[r²SCAN+rVV10] Ni3P2Se8 in P-3m1: electrons per atom (filled shells, Ni 3d) = 8.8, band centre from the valence band top (filled shells, Ni 3d) = -1.38 eV, electrons per atom (filled shells, P 3p) = 2.9, electrons per atom (filled shells, Se 4p) = 4.4, band centre from the valence band top (filled shells, Se 4p) = -3.42 eV
[r²SCAN shifted to the HSE06 gap + SOC] Mg2PoS in I-42d: refractive index at 589 nm (across c) = 2.56, refractive index at 589 nm (along c) = 2.61
[r²SCAN] Ga5As3S3 in Pmm2: r2SCAN gap without the coupling = 1.30 eV
[HSE06] C10H12IN3O in P-1: calculated band gap = 3.34 eV
[r²SCAN] ReV4 in R-3m: unscreened plasma energy of free electrons = 5.62 eV, least unscreened plasma energy over polarisations = 5.32 eV, lowest plasmon = 10.76 eV, sunlight absorbed by an opaque piece = 37 %, daylight through a 10 nm film = 17 %, width of hyperbolic range = 0.00 eV
[r²SCAN] α-CuAgPO4: bulk modulus = 84 GPa
[r²SCAN+rVV10] NH4BAsO4F in Cc: energy above hull = 20 meV/atom, cohesive energy = 4.43 eV/atom, density = 2.80 g/cm³
[r²SCAN+U] Sr3LaFe4O12 in Im-3m: mean Bader basin volume (Sr) = 15.3 Å³, mean Bader basin volume (La) = 17.1 Å³, mean Bader basin volume (Fe) = 6.7 Å³, mean Bader basin volume (O) = 11.8 Å³
[r²SCAN + SOC] CrHf2B2 in P4/mbm: magnetic anisotropy constant = 0.13 MJ/m³, magnetic anisotropy energy = 0.051 meV per magnetic atom
[r²SCAN+rVV10] ZnAs2F12 in P-1: shear modulus = 19.2 GPa, Young's modulus = 47.2 GPa, Poisson ratio = 0.23, density = 4.19 g/cm³, hydrostatic bulk modulus = 27.2 GPa, universal anisotropy index = 0.54
[r²SCAN] Ni6SiAs in P4/mmm: formation energy = -0.28 eV per atom
[r²SCAN+rVV10] CrNbS5 in P21/m: quadrupole coupling size (Nb) = 23.6 MHz, highest NQR line (Nb) = 3.91 MHz